## gas-phase DI channel e⁻ + HfHF → 2e⁻ + HfH⁺ + F
PBE0-D3(BJ)//ωB97X-D3(BJ) results
remark: not checked against measurements
thermochemical threshold energy at 0 K: 13.49 eV

## O vacancy near the amorphous ZrO<sub>2</sub>/amorphous SiO<sub>2</sub> interface, 0.8 Å into the amorphous SiO2 from interface 1, total charge +1, reaction: H in the O vacancy → the vacancy + H on a nearby anion
r2SCAN + harmonic transition-state theory results
remark: one path at one site in one model; only H's modes are counted; no tunnelling; not checked against measurements
kinetic isotope effect on the forward rate, hydrogen over deuterium (at 125 °C): 2.5
kinetic isotope effect on the forward rate, hydrogen over deuterium (at 400 °C): 1.9
kinetic isotope effect on the reverse rate, hydrogen over deuterium (at 125 °C): 4.3
kinetic isotope effect on the reverse rate, hydrogen over deuterium (at 400 °C): 2.5

## a free-standing (110) film of 8 cation layers cut from monoclinic (P21/c) HfO2, with 1 × (3 O replaced by 2 N) on each face per 38 Å² cell
r2SCAN+rVV10 results
remark: the same calculation in HSE06 missed its lab check; the k-mesh can miss a band edge
ionisation energy (from the bulk band edge, mean of both faces): 6.26 eV

## dissociative electron attachment to gas-phase WF<sub>4</sub>(OH) producing WF<sub>4</sub>⁻ and OH
B2GP-PLYP-D3(BJ)//ωB97X-D3(BJ) results
remark: not checked against measurements
thermochemical threshold energy at 0 K: 2.01 eV

## aqueous conversion of [GaCl(H2O)5]²⁺ (octahedral, singlet) to [GaCl(H2O)4]²⁺ (trigonal bipyramidal, singlet), balancing H2O in the liquid state
r2SCAN-D4/SMD//B3LYP-D4 with no outer waters results
remark: not checked against measurements
standard Gibbs energy change at 25 °C: 31.0 kJ/mol

## NiSi<sub>2</sub> (Fm-3m), random substitution of silicon by germanium, 2.9 defects per 100 lattice sites, i.e. 4% of the Si sublattice
LDA on PBEsol geometries results
density of states at the Fermi level: 0.32 states/(eV atom)

## O_i defect in amorphous In-Ga oxide, cation ratio In:Ga = 2:1, site with a peroxo group for q = 0, binding Ga (1.90 Å) and In (2.28 Å) through one O, Ga (1.89 Å) and In (2.48 Å) through the other
HSE06 (relaxed in HSE06) results
remark: a learned potential made the glass; not checked against measurements, and a related check on crystals missed; one site in one model; the glass itself moved as HSE06 relaxed it
transition level above valence band (0/-2): 1.60 eV

## atomic O on the W(110) surface, 1.8 O atoms/nm², most stable site
RPBE on rescaled rev-vdW-DF2 geometries results
remark: the same calculation in rev-vdW-DF2 missed its lab check on pure metals
adsorption energy (O taken from gaseous H2O minus H2, negative if exothermic): -1.53 eV

## CHOH/Pt(111)
rev-vdW-DF2 results
shortest bond from adsorbate C to surface Pt: 2.07 Å
C-H bond length within the adsorbate: 1.10 Å
C-O bond length within the adsorbate: 1.34 Å
O-H bond length within the adsorbate: 0.99 Å

## gaseous Ti(C5Me5)(OMe)3, name: trimethoxo(pentamethylcyclopentadienyl)titanium
binary-encounter-Bethe (BEB) theory on Hartree-Fock orbitals with an ωB97M-V threshold results
remark: not checked against measurements; Hartree-Fock's electronic state may differ from DFT's
electron-impact ionization rate coefficient (Maxwellian electrons, kT = 2 eV): 1.2e-15 m³/s
electron-impact ionization rate coefficient (Maxwellian electrons, kT = 3 eV): 8.1e-15 m³/s
electron-impact ionization rate coefficient (Maxwellian electrons, kT = 5 eV): 4.8e-14 m³/s
electron-impact ionization rate coefficient (Maxwellian electrons, kT = 10 eV): 2.5e-13 m³/s

## P-4m2 Si<sub>3</sub>Ge with 2.5×10²⁰ As atoms/cm³ occupying 2.08% of the Ge positions, ordered alloy, neutral dopants in a periodic supercell, undoped r2SCAN lattice parameters, without SOC
DFT-r2SCAN results
remark: the same calculation in HSE06 missed its lab check
computed change in the band gap on doping (between the host-like band edges): -0.037 eV

## borophosphosilicate glass with three B and two P to 14 Si (modelled as Si28B6P4O75), one NH3 molecule, at one cell's lowest site, centred 2.18 Å from the nearest atom of the undisturbed glass, closest contact N to B 1.67 Å, at rest
r2SCAN+rVV10 results
remark: the glass is a bond-switching model
harmonic wavenumber of the guest with the glass held still (7th highest mode): 840 cm-1
harmonic wavenumber of the guest with the glass held still (8th highest mode): 830 cm-1
harmonic wavenumber of the guest with the glass held still (9th highest mode): 450 cm-1
harmonic wavenumber of the guest with the glass held still (10th highest mode): 240 cm-1
harmonic wavenumber of the guest with the glass held still (11th highest mode): 220 cm-1
harmonic wavenumber of the guest with the glass held still (12th highest mode): 170 cm-1